DFT results

Li2WO4·H2O (P21) by r²SCAN → density 3.79 g/cm³, energy above competing phases 13 meV/atom, cohesive energy 5.00 eV/atom
Cs2Ta3ReO12 (P4332) by r²SCAN → shear modulus 87 GPa, Young's modulus 211 GPa
CuGe2P3 (Cc), H interstitial by the study of a defect (r2SCAN, against HSE06's band edges) → defect's formation energy in mid-gap, under the growth that favours it 1.61 eV
Hf2S (P63/mmc), (10-10) surface by r2SCAN+rVV10 → work function 4.13 eV
La3Ga5SiO14 (P3) by r²SCAN → density 5.73 g/cm³, energy above competing phases 1 meV/atom, cohesive energy 5.87 eV/atom [experimental value: La3Ga5SiO14 (langasite, P321): density = 5.739 g/cm³ (single crystal)]
Hf3N2 (R3m) by r²SCAN → volume 13.9 Å³/atom
LiPd4GeSi (P4/mmm) by r2SCAN+rVV10 → density 8.86 g/cm³, energy above competing phases 50 meV/atom, cohesive energy 4.62 eV/atom, states at Fermi level 0.32 per eV per atom
Na4GeTe4 (P-421c), neutral Ge vacancy, Ge-rich by r2SCAN+rVV10 → formation energy 2.13 eV